{"formula": "Al(CH3CH(CH2)CH3)3* → Al(CH3CH(CH2)CH3)2* + CH3CH(CH2)CH3* on the mixed Al/Ni-terminated (110) surface of NiAl with 6.1 Cl/nm² preadsorbed", "case": "1.64 nm² surface supercell", "xc": "harmonic transition-state theory on optB88-vdW//rev-vdW-DF2", "remark": "the same calculation in rev-vdW-DF2 missed its lab check on clean surfaces' barriers; the saddle has no imaginary mode on a rigid slab; the layer rearranges into a higher form than its reference, and a lower one may exist; the search may have missed a lower arrangement of the layer; the saddle is mainly another motion than the bond's breaking; may be too fast, as any rise to the separated fragments isn't counted", "log10 of the reaction probability per collision from the gas (300 °C, if the layer doesn't block it)": -0.2}